First-principles data

Q: What does r2SCAN + SOC give for electrons in the conduction band of hexagonal MoS2 (molybdenum(IV) sulfide) (P-6m2, No. 187)?
A: The Seebeck coefficient at 900 K and a carrier concentration of 1e+18 cm⁻³ is -763 μV K⁻¹, the Seebeck coefficient at 900 K and a carrier concentration of 1e+19 cm⁻³ is -571 μV K⁻¹, the Seebeck coefficient at 900 K and a carrier concentration of 1e+20 cm⁻³ is -374 μV K⁻¹ and the Seebeck coefficient at 900 K and a carrier concentration of 1e+21 cm⁻³ is -187 μV K⁻¹.

Task: estimate the r2SCAN + SOC result for holes in trigonal SrNbVO6 (strontium niobium vanadium oxide) (P3, No. 143).
Answer: Seebeck coefficient at 900 K and a carrier concentration of 1e+18 cm⁻³ 904 μV K⁻¹, Seebeck coefficient at 900 K and a carrier concentration of 1e+19 cm⁻³ 706 μV K⁻¹, Seebeck coefficient at 900 K and a carrier concentration of 1e+20 cm⁻³ 507 μV K⁻¹ and Seebeck coefficient at 900 K and a carrier concentration of 1e+21 cm⁻³ 309 μV K⁻¹